According to ωB97M-V/SMD//B3LYP-D4 with no outer waters, [VO(C2H5O7P2)(OH)(H2O)2]²⁻ in aqueous solution (distorted octahedral, doublet, ligand bound by 2 phosphoryl O, protonated at alcohol O and phosphoryl O; ligand, in any protonation state: 1-hydroxyethane-1,1-diphosphonate) has an intrinsic atomic orbital charge on V of 1.40 e, an intrinsic atomic orbital charge on the 1-hydroxyethane-1,1-diphosphonate ligand of -2.34 e, an intrinsic atomic orbital charge on the oxo ligand of -0.63 e, an intrinsic atomic orbital charge on the hydroxide ligand of -0.58 e, a mean intrinsic atomic orbital charge per water ligand of 0.08 e and an intrinsic atomic orbital charge on the most positive H of 0.435 e.